Crystal, Method, Remark, Result
the reaction TaCl* → Ta* + Cl* on Al-terminated Al3Ta(110), rev-vdW-DF2, -, "Ta-Cl bond length in the transition state (breaking bond) 4.01 Å; imaginary frequency of the transition state (magnitude, rigid slab) 24 cm-1; net adsorbate charge at the transition state from Bader analysis -1.23 e; ΔZPE‡ (forward) -0.01 eV"
"Ta(HCl)(NH2)Cl* → Ta(NH2)Cl* + HCl* on TaN(10-11) (ε phase, N-term.)", rev-vdW-DF2, a reactant or product has no intact minimum; further bonds break past the saddle, "Ta-Cl bond length in the transition state (breaking bond) 3.20 Å; imaginary frequency of the transition state (magnitude, rigid slab) 23 cm-1; net adsorbate charge at the transition state from Bader analysis 0.42 e; ΔZPE‡ (forward) -0.01 eV"
*Ta(CH3)3Cl2 + *SiH3 → *Ta(CH3)3Cl + *SiH3Cl on Si-terminated TaSi2(10-12), rev-vdW-DF2, further bonds break past the saddle, "Ta-Cl bond length in the transition state (breaking bond) 3.98 Å; TS Cl···Si distance (bond formation) 2.41 Å; imaginary frequency of the transition state (magnitude, rigid slab) 75 cm-1; net adsorbate charge at the transition state from Bader analysis -1.27 e; ΔZPE‡ (forward) -0.04 eV"